First-principles data

Q: What does r²SCAN give for AuVNb6 [No. 65]?
A: The absorption of a small sphere in water (400 to 700 nm) is 13 μm²/μm³ and the absorption of a small sphere in water (700 to 1350 nm) is 2.9 μm²/μm³.

Q: What does r²SCAN give for GaNi4La2Ge3 [No. 115]?
A: The absorption of a small sphere in water (400 to 700 nm) is 21 μm²/μm³ and the absorption of a small sphere in water (700 to 1350 nm) is 7.3 μm²/μm³.

Task: estimate the r²SCAN result for Pd4La2Ge3Si [No. 115].
Answer: absorption of a small sphere in water (400 to 700 nm) 25 μm²/μm³ and absorption of a small sphere in water (700 to 1350 nm) 6.7 μm²/μm³

Q: What does r²SCAN give for Bi6AuZr10 [No. 162]?
A: The absorption of a small sphere in water (400 to 700 nm) is 15 μm²/μm³ and the absorption of a small sphere in water (700 to 1350 nm) is 5.4 μm²/μm³.

Task: estimate the r²SCAN result for In4AuBa [No. 63].
Answer: absorption of a small sphere in water (400 to 700 nm) 15 μm²/μm³ and absorption of a small sphere in water (700 to 1350 nm) 3.3 μm²/μm³

Q: What does r²SCAN give for CuFe4Mo [No. 216]?
A: The absorption of a small sphere in water (400 to 700 nm) is 10 μm²/μm³ and the absorption of a small sphere in water (700 to 1350 nm) is 3.8 μm²/μm³.

Q: What does r²SCAN give for Co2PrP2 [No. 139]?
A: The absorption of a small sphere in water (400 to 700 nm) is 19 μm²/μm³ and the absorption of a small sphere in water (700 to 1350 nm) is 7.6 μm²/μm³.

Q: What does r2SCAN+rVV10 give for SnHgAg2Te2S2 [No. 42]?
A: The absorption of a small sphere in water (400 to 700 nm) is 8.9 μm²/μm³ and the absorption of a small sphere in water (700 to 1350 nm) is 2.8 μm²/μm³.